Simulation summary

cubic MnK6Cl8 [No. 225] by HSE06 -> total magnetic moment per atom 0.33 μ_B/atom
orthorhombic EuSrSi3Ge [No. 44] by r2SCAN -> total magnetic moment per atom 1.14 μ_B/atom
hcp Co [No. 194], (0001)-oriented surface, 14.1 Å slab by LDA -> total magnetic moment per atom 1.58 μ_B/atom
Nb2MnSi6 [C222], (001) surface, 19.6 Å film by PBE -> total magnetic moment per atom 0.09 μ_B/atom
tetragonal VNbO4 [No. 109], (110)-oriented surface, 9.4 Å slab by HSE06 -> total magnetic moment per atom 0.33 μ_B/atom
FePd [R-3m] by LDA -> total magnetic moment per atom 1.58 μ_B/atom [experiment: FePd (disordered fcc, Fm-3m): saturation moment per atom 1.5 μB (298 K, atomically disordered)]
monoclinic VHfSe4 [No. 10] by LDA -> total magnetic moment per atom 0.18 μ_B/atom
monoclinic Cu2SeO5 [No. 12] by LDA -> total magnetic moment per atom 0.00 μ_B/atom
rutile-type MnF2 by WC (remark: not the ground state) -> total magnetic moment per atom 1.67 μ_B/atom
GaFe3, (110) slab, about 8 Å thick, with ruthenium in place of the outermost iron by PBEsol -> total magnetic moment per atom 0.88 μ_B/atom
cubic NiCoBeGe [No. 216], (110)-oriented surface, 7.7 Å slab by PBEsol -> total magnetic moment per atom 0.00 μ_B/atom
orthorhombic VO2 [No. 62] by PBE -> total magnetic moment per atom 0.33 μ_B/atom
PtCo, (110) slab, about 11 Å thick, with aluminum in place of the outermost platinum by PBE -> total magnetic moment per atom 0.90 μ_B/atom
tetragonal NbTiO4 [No. 119], (100)-oriented surface, 3.9 Å slab by PBE -> total magnetic moment per atom 0.00 μ_B/atom
orthorhombic CoFe2 [No. 69], (010)-oriented surface, 4.0 Å slab by PBEsol -> total magnetic moment per atom 2.37 μ_B/atom
cubic PrBa2SbO6 [No. 225] by PBEsol -> total magnetic moment per atom 0.20 μ_B/atom
tetragonal RuHfSr2O6 [No. 87], (100)-oriented surface, 11.4 Å slab by PBE -> total magnetic moment per atom 0.20 μ_B/atom
CoPtNiAl3 [C2/m] by PBEsol -> total magnetic moment per atom 0.08 μ_B/atom
L10 FeNi [No. 123], (110)-oriented surface, 3.5 Å slab by PBEsol -> total magnetic moment per atom 1.80 μ_B/atom
FeB4, (010) slab, about 8 Å thick, with phosphorus in place of the outermost boron by PBEsol -> total magnetic moment per atom 0.13 μ_B/atom
tetragonal Ta2FeO6 [No. 136], (100)-oriented surface, 9.6 Å slab by AM05 -> total magnetic moment per atom 0.44 μ_B/atom
tetragonal NiCu [No. 123], (110)-oriented surface, 3.5 Å slab by PBEsol -> total magnetic moment per atom 0.32 μ_B/atom
2H-VS2 [No. 194] by vdW-DF -> total magnetic moment per atom 0.27 μ_B/atom
rhombohedral CoRh [No. 166], (11-20)-oriented surface, 3.9 Å slab by PBEsol -> total magnetic moment per atom 1.32 μ_B/atom